Ag<sub>2</sub>CdZrS<sub>4</sub> (space group I-42m)
functional: B1WC
calculated band gap E<sub>g</sub>: 2.3 eV

BaSrNF (space group R3m)
functional: DFT (PBEsol)
remark: without LO-TO splitting
top zone-centre optical mode: 436 cm⁻¹

Fr<sub>2</sub>NaGaCl<sub>5</sub>F (space group I4mm)
functional: HSE06 hybrid DFT
calculated band gap E<sub>g</sub>: 4.5 eV

CaAg<sub>3</sub>B (space group P-6m2), fixed CaPt<sub>3</sub>B cell
functional: r2SCAN meta-GGA
calculated band gap E<sub>g</sub>: 0.0 eV

AgCuAl<sub>2</sub>S<sub>4</sub> (space group I-4)
functional: HSE06 hybrid DFT
calculated E<sub>g</sub> (direct): 3.035 eV

La<sub>2</sub>Ir (space group P-3m1)
functional: HSE06 hybrid DFT
lowest optical phonon frequency at Γ (imaginary shown as negative): 79.05 cm⁻¹

TiS<sub>2</sub> (space group P4<sub>2</sub>/mnm), pressure: 2 GPa
functional: DFT-LDA
N(E) within ~0.2 eV of E<sub>F</sub>: 0.160 states/eV per atom

Ac<sub>4</sub>Se<sub>3</sub>STe<sub>2</sub> (space group Cm), +1% [010] uniaxial strain
functional: r2SCAN meta-GGA
atomic volume: 36 Å3/atom

ordered Ba<sub>0.5</sub>Sr<sub>0.5</sub>F<sub>2</sub> (space group P4/mmm)
functional: HSE06 hybrid DFT
remark: doubtful: it includes the strain energy of another functional's geometry
formation energy from the elements: -4.1 eV atom⁻¹

Y<sub>6</sub>PdPtAg<sub>4</sub> (space group I4/mmm)
functional: r2SCAN meta-GGA
formation energy from the elements: -0.6 eV atom⁻¹

LaYCN2O2 (space group P3m1)
functional: r²SCAN+rVV10
calculated E<sub>g</sub> (direct): 4.184 eV

ZnGa2S4 (space group I-42m)
functional: HSE06 hybrid DFT
calculated band gap E<sub>g</sub>: 3.1 eV